First-principles data

Sr2ZnO3 [C2/c]
functional: HSE
calculated lowest direct bandgap: 4.16 eV

Cd4Te3Se [Pmm2]
functional: an optimally tuned hybrid with spin-orbit coupling
calculated energy gap: 1.48 eV

HfSeS [P3m1]
functional: HSE
calculated energy gap: 1.43 eV

MgCdGe2As4 [I-4], temperature: 900, bands: hse06, carriers: electrons, doping: 19
functional: strained cells' stresses (r2SCAN)
P-wave modulus (AMSET input): 101 GPa